Computed values

the reaction AlH(dmap)* → Al(dmap)* + H* on Cu(111), dmap: 1-dimethylamino-2-propoxide by harmonic transition-state theory on rev-vdW-DF2 (remark: this method missed its lab check on barriers) -> log10(kf/s⁻¹) at 200 °C 13.0, log10(kf/s⁻¹) at 300 °C 13.0, log10(kf/s⁻¹) at 400 °C 13.1, 300 °C reverse rate constant per site at unit coverages, log10(k/s⁻¹) 11.7
low-density non-crystalline InGaZnO₄ (mass density 5.24 g/cm³), O atom (bonded to 2 In and 1 Zn at 1.90 to 2.08 Å), defect-free, melt-quenched sample 8 by r2SCAN (remark: such values missed their lab check; a learned potential made the glass) -> ¹⁷O C_Q 4.77 MHz, quadrupolar asymmetry parameter ηQ 0.52